Relaxed structures from a DFT study of Ir on Si's site at the 90° Shockley partial in Si (Fd-3m)

They can include metastable forms and reference structures, such as a clean host or a free molecule. Learned potentials proposed many of the starting structures, and made any amorphous part.

The defect in the dipole's cell (IrSi575, net moment 1 μB), relaxed in r2SCAN:
576
Lattice="18.8433 -18.9121 -0.0004 21.0148 18.9121 -0.0003 0 0 15.3992" pbc="T T T"
Si 16.438 -13.007 0.038
Si 23.082 -12.99 0.043
Si 18.656 -12.213 0.034
Si 25.255 -12.154 0.037
Si 11.928 -9.864 0.027
Si 7.477 -6.66 0.049
Si 9.707 -5.79 0.045
Si 31.758 -2.756 0.025
Si 30.715 3.323 0.049
Si 30.717 5.76 0.04
Si 32.937 6.643 0.041
Si 26.257 9.054 0.003
Si 28.497 9.852 0.031
Si 15.162 12.18 0.018
Si 21.753 12.211 0.03
Si 17.332 13.017 0.02
Si 23.968 12.998 0.043
Si 21.001 -16.152 0.093
Si 16.521 -15.369 0.072
Si 9.698 -3.373 0.066
Si 5.064 -2.749 0.102
Si 37.852 -0.4 0.123
Si 35.541 0.375 0.127
Si 35.314 2.739 0.066
Si 8.647 2.898 0.127
Si 4.336 3.568 0.097
Si 17.222 15.375 0.055
Si 23.867 15.358 0.081
Si 19.405 16.167 0.071
Si 2.47 0.402 0.178
Si 4.73 -0.394 0.254
Si 9.092 0.619 0.53
Si 31.111 -0.492 0.662
Si 11.363 0.628 1.424
Si 28.929 -0.64 1.593
Si 15.75 -0.397 1.695
Si 26.402 -3.614 1.833
Si 13.152 -3.476 1.824
Si 19.905 -3.543 1.836
Si 28.603 -2.934 1.819
Si 15.454 -2.744 1.822
Si 22.141 -2.737 1.832
Si 22.398 -0.385 1.79
Si 18.015 0.391 1.762
Si 24.645 0.413 1.76
Si 18.289 2.74 1.819
Si 11.776 2.911 1.784
Si 20.525 3.547 1.836
Si 13.991 3.596 1.804
Si 14.053 5.936 1.842
Si 21.939 -9.853 1.919
Si 15.292 -9.844 1.926
Si 28.522 -9.791 1.867
Si 17.524 -9.059 1.916
Si 24.135 -9.048 1.911
Si 30.74 -6.779 1.864
Si 17.561 -6.695 1.877
Si 24.153 -6.707 1.875
Si 13.087 -5.859 1.878
Si 19.794 -5.903 1.872
Si 26.355 -5.944 1.856
Si 32.9 -5.924 1.924
Si 24.96 2.757 1.851
Si 27.253 3.501 1.869
Si 20.633 5.906 1.869
Si 27.331 5.873 1.902
Si 16.259 6.704 1.863
Si 22.866 6.698 1.882
Si 9.686 6.803 1.861
Si 16.28 9.049 1.895
Si 22.9 9.061 1.915
Si 11.907 9.816 1.866
Si 25.131 9.846 1.93
Si 18.475 9.858 1.907
Si 18.436 12.215 1.939
Si 17.672 -16.149 2.001
Si 19.875 -15.358 2.006
Si 13.084 -13.022 1.972
Si 19.775 -13.002 1.964
Si 15.311 -12.215 1.96
Si 21.974 -12.206 1.96
Si 10.814 -9.033 1.954
Si 10.829 -6.626 1.957
Si 6.32 -5.888 1.977
Si 32.838 -3.569 1.959
Si 6.247 -3.516 2.013
Si 34.988 -2.744 2.003
Si 8.468 -2.65 2.026
Si 31.939 2.676 2.034
Si 5.437 2.769 2.031
Si 34.168 3.519 1.999
Si 7.566 3.662 2.039
Si 7.508 5.995 1.968
Si 29.596 6.614 1.956
Si 29.611 9.024 1.956
Si 25.108 12.217 1.961
Si 20.635 13.005 1.956
Si 20.524 15.362 1.992
Si 22.723 16.153 2.007
Si 1.371 -0.403 2.078
Si 34.583 -0.405 2.141
Si 38.954 0.4 2.051
Si 5.806 0.422 2.198
Si 8.086 -0.312 2.387
Si 32.316 0.352 2.429
Si 12.38 -0.305 3.421
Si 27.99 0.323 3.545
Si 14.677 0.404 3.598
Si 12.029 -2.647 3.741
Si 19.082 -0.401 3.703
Si 25.716 -0.398 3.661
Si 21.332 0.409 3.72
Si 14.999 2.75 3.722
Si 17.224 3.534 3.747
Si 10.772 3.759 3.735
Si 18.636 -9.845 3.847
Si 25.223 -9.827 3.84
Si 14.169 -9.051 3.847
Si 20.851 -9.052 3.84
Si 27.421 -9.052 3.797
Si 14.2 -6.669 3.808
Si 20.883 -6.693 3.803
Si 27.422 -6.733 3.783
Si 29.642 -6.056 3.781
Si 16.455 -5.904 3.798
Si 23.096 -5.891 3.797
Si 29.641 -3.753 3.753
Si 16.556 -3.54 3.755
Si 23.196 -3.534 3.766
Si 18.818 -2.753 3.758
Si 25.414 -2.746 3.75
Si 28.383 2.667 3.779
Si 21.605 2.761 3.765
Si 23.863 3.553 3.778
Si 17.327 5.89 3.781
Si 23.968 5.915 3.81
Si 10.779 6.065 3.774
Si 12.999 6.741 3.772
Si 19.541 6.696 3.797
Si 26.221 6.686 3.828
Si 13.002 9.062 3.79
Si 19.573 9.056 3.826
Si 21.788 9.848 3.843
Si 15.193 9.852 3.814
Si 15.159 12.195 3.842
Si 20.999 -16.153 3.937
Si 16.549 -15.35 3.926
Si 16.452 -12.991 3.89
Si 23.078 -12.994 3.891
Si 18.667 -12.205 3.885
Si 25.252 -12.161 3.887
Si 11.93 -9.851 3.88
Si 7.477 -6.657 3.898
Si 9.708 -5.789 3.894
Si 9.698 -3.372 3.915
Si 31.766 -2.869 3.929
Si 5.067 -2.749 3.947
Si 35.351 2.763 3.935
Si 30.718 3.387 3.928
Si 4.334 3.565 3.944
Si 30.712 5.8 3.902
Si 32.946 6.662 3.895
Si 26.254 9.063 3.857
Si 28.496 9.856 3.881
Si 21.755 12.209 3.874
Si 17.341 13.005 3.871
Si 23.97 12.997 3.889
Si 17.241 15.356 3.918
Si 23.87 15.358 3.924
Si 19.418 16.163 3.927
Si 37.928 -0.394 4.005
Si 2.468 0.401 4.006
Si 35.665 0.406 4.049
Si 8.645 2.897 3.977
Si 4.729 -0.394 4.089
Si 31.307 -0.606 4.385
Si 9.088 0.618 4.38
Si 11.36 0.627 5.274
Si 29.064 -0.613 5.36
Si 15.753 -0.396 5.552
Si 22.414 -0.386 5.641
Si 18.018 0.393 5.626
Si 24.671 0.408 5.609
Si 11.774 2.91 5.634
Si 28.519 -9.8 5.718
Si 30.739 -6.791 5.711
Si 17.562 -6.692 5.729
Si 24.165 -6.694 5.726
Si 13.089 -5.854 5.729
Si 19.795 -5.901 5.725
Si 26.371 -5.926 5.705
Si 26.433 -3.588 5.677
Si 13.154 -3.473 5.676
Si 19.903 -3.542 5.691
Si 28.648 -2.902 5.659
Si 15.456 -2.741 5.675
Si 22.137 -2.735 5.689
Si 18.287 2.743 5.674
Si 24.971 2.755 5.696
Si 20.523 3.549 5.694
Si 27.27 3.493 5.708
Si 13.989 3.597 5.655
Si 14.051 5.937 5.694
Si 20.631 5.909 5.723
Si 27.336 5.872 5.748
Si 16.259 6.701 5.704
Si 22.864 6.7 5.739
Si 9.683 6.796 5.712
Si 16.283 9.045 5.729
Si 11.904 9.806 5.716
Si 13.091 -13.014 5.824
Si 19.786 -12.993 5.816
Si 15.319 -12.209 5.811
Si 21.983 -12.199 5.811
Si 15.295 -9.838 5.777
Si 21.947 -9.844 5.77
Si 17.527 -9.055 5.768
Si 10.816 -9.024 5.807
Si 24.143 -9.038 5.762
Si 10.83 -6.619 5.809
Si 32.919 -5.986 5.786
Si 6.319 -5.888 5.829
Si 32.864 -3.655 5.825
Si 7.504 5.99 5.818
Si 29.594 6.639 5.813
Si 29.61 9.04 5.81
Si 22.898 9.064 5.769
Si 18.48 9.849 5.755
Si 25.129 9.85 5.785
Si 18.447 12.202 5.786
Si 25.105 12.22 5.814
Si 20.644 12.999 5.803
Si 20.543 15.354 5.839
Si 17.696 -16.139 5.856
Si 19.893 -15.348 5.858
Si 6.243 -3.514 5.864
Si 34.992 -2.76 5.853
Si 8.465 -2.649 5.876
Si 1.421 -0.401 5.931
Si 39.038 0.416 5.906
Si 31.959 2.664 5.879
Si 5.431 2.767 5.882
Si 34.181 3.527 5.854
Si 7.561 3.658 5.889
Si 22.738 16.151 5.856
Si 34.622 -0.414 6.006
Si 5.791 0.419 6.048
Si 8.077 -0.312 6.236
Si 32.342 0.323 6.214
Si 12.374 -0.305 7.27
Si 28.079 0.325 7.366
Si 14.669 0.405 7.447
Si 25.783 -0.392 7.497
Si 27.422 -9.05 7.647
Si 27.427 -6.73 7.632
Si 29.647 -6.055 7.628
Si 23.106 -5.883 7.647
Si 29.655 -3.752 7.599
Si 16.56 -3.538 7.608
Si 23.213 -3.526 7.614
Si 18.824 -2.75 7.614
Si 25.437 -2.734 7.596
Si 12.027 -2.647 7.591
Si 19.106 -0.4 7.561
Si 21.372 0.405 7.585
Si 14.996 2.75 7.572
Si 28.405 2.672 7.622
Si 21.616 2.759 7.617
Si 17.219 3.541 7.598
Si 23.877 3.544 7.63
Si 10.77 3.758 7.585
Si 17.322 5.899 7.632
Si 10.777 6.063 7.625
Si 12.995 6.743 7.625
Si 19.538 6.699 7.649
Si 13 9.065 7.645
Si 16.461 -12.984 7.741
Si 23.08 -12.993 7.744
Si 18.675 -12.199 7.736
Si 25.253 -12.159 7.738
Si 11.933 -9.845 7.731
Si 18.643 -9.839 7.698
Si 25.225 -9.825 7.691
Si 14.173 -9.046 7.699
Si 20.857 -9.046 7.691
Si 14.203 -6.666 7.66
Si 20.891 -6.687 7.654
Si 16.458 -5.901 7.65
Si 9.706 -5.788 7.746
Si 30.721 5.811 7.746
Si 23.973 5.908 7.661
Si 26.227 6.676 7.679
Si 32.955 6.67 7.747
Si 19.571 9.057 7.681
Si 26.256 9.057 7.707
Si 15.206 9.813 7.663
Si 21.786 9.851 7.696
Si 28.495 9.857 7.737
Si 15.189 12.139 7.687
Si 21.753 12.211 7.729
Si 17.355 12.989 7.717
Si 23.968 12.999 7.744
Si 21.001 -16.153 7.795
Si 16.564 -15.343 7.778
Si 7.475 -6.655 7.751
Si 9.695 -3.371 7.766
Si 31.795 -2.914 7.767
Si 5.066 -2.749 7.802
Si 37.997 -0.395 7.835
Si 35.371 2.767 7.784
Si 8.643 2.897 7.827
Si 30.733 3.402 7.764
Si 4.335 3.566 7.798
Si 17.268 15.339 7.752
Si 23.868 15.359 7.782
Si 19.438 16.156 7.768
Si 2.469 0.401 7.88
Si 35.769 0.418 7.854
Si 4.73 -0.393 7.953
Si 31.347 -0.646 8.169
Si 9.084 0.618 8.23
Si 11.356 0.627 9.123
Si 29.14 -0.597 9.217
Si 15.747 -0.396 9.397
Si 26.452 -3.575 9.526
Si 13.15 -3.475 9.525
Si 19.92 -3.537 9.542
Si 28.667 -2.876 9.498
Si 15.452 -2.742 9.524
Si 22.162 -2.73 9.542
Si 22.483 -0.386 9.504
Si 18.011 0.396 9.466
Si 24.779 0.395 9.486
Si 18.287 2.746 9.521
Si 24.992 2.748 9.549
Si 11.773 2.909 9.484
Si 20.524 3.55 9.54
Si 13.988 3.596 9.505
Si 14.051 5.935 9.544
Si 15.301 -9.833 9.628
Si 21.95 -9.842 9.621
Si 28.521 -9.793 9.57
Si 17.533 -9.051 9.619
Si 24.147 -9.032 9.612
Si 30.738 -6.771 9.57
Si 17.569 -6.688 9.58
Si 24.175 -6.687 9.576
Si 32.945 -6.041 9.617
Si 13.087 -5.856 9.58
Si 19.804 -5.896 9.576
Si 26.381 -5.914 9.554
Si 32.922 -3.73 9.621
Si 27.287 3.477 9.562
Si 20.631 5.909 9.572
Si 27.345 5.858 9.599
Si 16.258 6.701 9.564
Si 22.865 6.699 9.587
Si 9.684 6.801 9.563
Si 16.282 9.045 9.597
Si 22.898 9.063 9.618
Si 11.901 9.821 9.572
Si 25.13 9.847 9.634
Si 18.478 9.851 9.611
Si 18.442 12.205 9.647
Si 17.687 -16.146 9.716
Si 19.885 -15.352 9.713
Si 13.104 -13.005 9.675
Si 19.783 -12.995 9.67
Si 15.327 -12.202 9.662
Si 21.982 -12.198 9.664
Si 10.816 -9.028 9.659
Si 10.828 -6.622 9.66
Si 6.318 -5.887 9.681
Si 6.244 -3.514 9.716
Si 35.025 -2.781 9.68
Si 8.465 -2.649 9.727
Si 31.979 2.707 9.712
Si 5.435 2.769 9.734
Si 34.202 3.539 9.705
Si 7.564 3.662 9.74
Si 7.506 5.994 9.67
Si 29.602 6.623 9.669
Si 29.612 9.03 9.662
Si 25.106 12.218 9.665
Si 20.639 13.002 9.66
Si 20.533 15.358 9.701
Si 22.729 16.153 9.715
Si 1.398 -0.4 9.802
Si 34.768 -0.419 9.795
Si 32.554 0.396 9.809
Si 38.998 0.404 9.795
Si 5.799 0.421 9.904
Si 8.081 -0.312 10.09
Si 12.374 -0.305 11.12
Si 28.307 0.288 11.348
Si 14.669 0.405 11.295
Si 12.026 -2.647 11.441
Si 19.095 -0.399 11.394
Si 25.919 -0.406 11.391
Si 21.355 0.407 11.405
Si 14.997 2.749 11.421
Si 17.22 3.539 11.448
Si 10.771 3.758 11.435
Si 18.64 -9.845 11.549
Si 25.236 -9.81 11.541
Si 14.169 -9.053 11.549
Si 20.856 -9.047 11.542
Si 27.434 -9.026 11.497
Si 14.201 -6.671 11.509
Si 20.897 -6.687 11.505
Si 27.448 -6.698 11.484
Si 29.662 -5.986 11.487
Si 16.455 -5.904 11.498
Si 23.116 -5.878 11.499
Si 29.666 -3.657 11.47
Si 16.557 -3.54 11.454
Si 23.236 -3.522 11.468
Si 31.872 -2.96 11.534
Si 18.82 -2.751 11.456
Si 25.47 -2.73 11.458
Si 28.437 2.659 11.473
Si 21.616 2.759 11.46
Si 23.88 3.545 11.473
Si 17.323 5.896 11.486
Si 23.974 5.908 11.507
Si 10.778 6.063 11.475
Si 12.996 6.742 11.473
Si 19.538 6.699 11.499
Si 26.229 6.673 11.525
Si 13 9.063 11.493
Si 19.57 9.058 11.533
Si 15.2 9.831 11.529
Si 21.786 9.85 11.546
Si 21.004 -16.15 11.646
Si 16.537 -15.361 11.632
Si 16.448 -13 11.595
Si 23.085 -12.986 11.594
Si 18.665 -12.206 11.589
Si 25.258 -12.148 11.588
Si 11.932 -9.855 11.581
Si 7.476 -6.658 11.6
Si 9.706 -5.789 11.596
Si 9.696 -3.372 11.616
Si 30.75 3.353 11.649
Si 4.338 3.571 11.649
Si 30.733 5.777 11.598
Si 32.95 6.657 11.597
Si 26.257 9.054 11.555
Si 28.496 9.855 11.585
Si 15.172 12.163 11.569
Si 21.753 12.21 11.581
Si 17.342 13.001 11.577
Si 23.968 12.998 11.594
Si 17.237 15.352 11.63
Si 23.868 15.358 11.633
Si 19.413 16.16 11.632
Si 5.065 -2.749 11.653
Si 37.912 -0.399 11.727
Si 2.472 0.403 11.733
Si 35.34 2.734 11.651
Si 8.645 2.897 11.678
Si 31.945 -0.653 11.757
Si 4.731 -0.393 11.804
Si 35.637 0.37 11.81
Si 9.087 0.618 12.081
Si 11.359 0.627 12.974
Si 15.75 -0.397 13.244
Si 22.438 -0.388 13.318
Si 18.014 0.393 13.31
Si 24.712 0.395 13.276
Si 11.775 2.91 13.334
Si 28.519 -9.795 13.418
Si 30.73 -6.78 13.412
Si 17.556 -6.704 13.427
Si 24.195 -6.667 13.427
Si 13.086 -5.857 13.428
Si 19.791 -5.907 13.421
Si 26.408 -5.875 13.409
Si 13.152 -3.475 13.374
Si 19.906 -3.545 13.383
Si 26.517 -3.523 13.387
Si 28.742 -2.755 13.404
Si 15.453 -2.743 13.372
Si 22.145 -2.737 13.379
Si 29.376 -0.437 13.373
Si 18.288 2.743 13.369
Si 24.988 2.744 13.39
Si 20.525 3.548 13.386
Si 27.29 3.472 13.406
Si 13.99 3.596 13.354
Si 14.052 5.935 13.393
Si 20.632 5.908 13.42
Si 27.344 5.854 13.444
Si 16.258 6.704 13.415
Si 22.865 6.699 13.433
Si 9.684 6.8 13.411
Si 11.899 9.815 13.413
Si 13.046 -13.09 13.521
Si 19.785 -12.993 13.518
Si 15.281 -12.253 13.51
Si 21.985 -12.192 13.512
Si 15.278 -9.869 13.476
Si 21.957 -9.835 13.47
Si 17.513 -9.072 13.467
Si 10.815 -9.031 13.506
Si 24.157 -9.018 13.462
Si 10.829 -6.624 13.508
Si 32.907 -5.983 13.496
Si 6.319 -5.888 13.529
Si 32.858 -3.651 13.535
Si 34.964 -2.714 13.539
Si 34.073 3.417 13.544
Si 7.506 5.993 13.518
Si 29.603 6.616 13.51
Si 16.28 9.048 13.452
Si 29.612 9.024 13.507
Si 22.899 9.062 13.467
Si 25.131 9.846 13.482
Si 18.476 9.855 13.462
Si 18.438 12.21 13.499
Si 25.106 12.217 13.513
Si 20.637 13.002 13.509
Si 20.529 15.357 13.548
Si 17.684 -16.146 13.561
Si 19.884 -15.35 13.561
Si 6.244 -3.515 13.566
Si 8.466 -2.649 13.577
Si 1.395 -0.402 13.648
Si 34.292 -0.406 13.642
Si 38.996 0.405 13.636
Si 31.867 2.366 13.582
Si 5.435 2.768 13.583
Si 7.564 3.661 13.59
Si 22.726 16.151 13.563
Si 5.8 0.421 13.753
Si 8.082 -0.312 13.94
Ir 31.814 0.021 13.887
Si 12.378 -0.305 14.969
Si 27.958 0.33 15.126
Si 14.673 0.404 15.144
Si 19.093 -0.402 15.241
Si 25.702 -0.398 15.223
Si 21.352 0.406 15.25
Si 27.427 -9.038 15.345
Si 20.885 -6.695 15.349
Si 27.437 -6.715 15.334
Si 29.657 -6.032 15.334
Si 16.453 -5.907 15.346
Si 23.1 -5.889 15.343
Si 29.664 -3.722 15.315
Si 16.556 -3.542 15.302
Si 23.206 -3.535 15.307
Si 18.819 -2.754 15.304
Si 25.427 -2.744 15.296
Si 12.028 -2.648 15.29
Si 14.999 2.748 15.27
Si 21.613 2.758 15.307
Si 17.222 3.537 15.297
Si 23.875 3.544 15.316
Si 10.773 3.76 15.285
Si 17.325 5.894 15.334
Si 10.779 6.066 15.323
Si 12.998 6.744 15.321
Si 19.539 6.698 15.348
Si 13 9.066 15.339
Si 18.632 -9.852 15.395
Si 25.23 -9.818 15.39
Si 14.165 -9.059 15.396
Si 20.849 -9.054 15.387
Si 14.199 -6.675 15.357
Si 28.372 2.661 15.358
Si 23.974 5.908 15.353
Si 26.228 6.674 15.369
Si 19.571 9.057 15.381
Si 15.195 9.843 15.378
Si 21.786 9.85 15.395
